## BiSc3Se2 in C2/c, #15
r2SCAN results
net magnetization: 0.00 Bohr magnetons per atom

## SrPd2Zn2 in I4/mmm, #139, (116) facet
r2SCAN results
surface energy: 1.00 J/m2